First-principles data

At the PET-OMat-S (machine-learned potential) level, La3Sb2S (space group P-3m1) shows a bulk modulus B of 58 GPa.
At the rVV10 level, MnSbTe (space group P3m1) shows a bulk modulus B of 36 GPa.
According to rigid-ion Morse (force field), MgSi2O5 (space group Cmcm) (remark: doubtful: it relaxed to a cell whose proportions differ from the given one's by over 8%) has a bulk modulus B of 151 GPa.
At the HSE06 hybrid DFT level, TiSiGe (space group Pm) shows a bulk modulus B of 133 GPa.
According to GGA-PBEsol, ScRuCoP2 (space group I-4m2) has a bulk modulus B of 199 GPa.
According to GGA-PBEsol, BaCuPS4 (space group I-4) has a bulk modulus B of 36 GPa.
According to r2SCAN meta-GGA, Mg4Pt4Zn3In (space group P-43m) has a bulk modulus B of 93 GPa.
According to MACE-MPA-0 (machine-learned potential), Sc4P3Se (space group Pm-3m) has a bulk modulus B of 96 GPa.
At the GGA-PBEsol level, MgPdGa (space group Pnma) shows a bulk modulus B of 88 GPa.
According to SevenNet-l3i5 (machine-learned potential), Co2InSn2Pb (space group Cmmm) has a bulk modulus B of 87 GPa.
According to MACE-MPA-0+D3(BJ) (machine-learned potential), TeAsI (space group P21/m) has a bulk modulus B of 27 GPa.
At the PET-OMat-S (machine-learned potential) level, Cs2PbCl2Br2 (space group I4/mmm) shows a bulk modulus B of 14 GPa.
At the rVV10 level, ZrSnS3Se (space group Pmn21) shows a bulk modulus B of 36 GPa.
At the SevenNet-l3i5 (machine-learned potential) level, Ba2NiB2O6 (space group C2/m) shows a bulk modulus B of 70 GPa.
At the GGA-PBEsol level, Sn2Si7C (space group R3m) shows a bulk modulus B of 86 GPa.
At the GGA-PBEsol level, Sc4Ni2ZnGa (space group R-3m) shows a bulk modulus B of 102 GPa.
At the SG4 level, KNa2Au3As2 (space group R-3m) shows a bulk modulus B of 34 GPa.
At the PET-MAD-S 1.6 (machine-learned potential) level, BaPdCuSi (space group R3m) shows a bulk modulus B of 62 GPa.
At the r2SCAN meta-GGA level, Nb4CoIr3Pb4 (space group P-43m) shows a bulk modulus B of 166 GPa.
According to MACE-MPA-0 (machine-learned potential), Sc2IrCrO8 (space group Cmmm) has a bulk modulus B of 162 GPa.
According to PET-OMAD-S+D3(BJ) (machine-learned potential), Cu2SnBr6 (space group R-3) has a bulk modulus B of 25 GPa.
At the GGA-PBEsol level, SrPdNiZn (space group R3m) shows a bulk modulus B of 61 GPa.
According to GGA-PBEsol, Ni2GaGe2 (space group Pmmn) has a bulk modulus B of 132 GPa.
According to SevenNet-l3i5 (machine-learned potential), HfTi5N5 (space group C2/m) has a bulk modulus B of 236 GPa.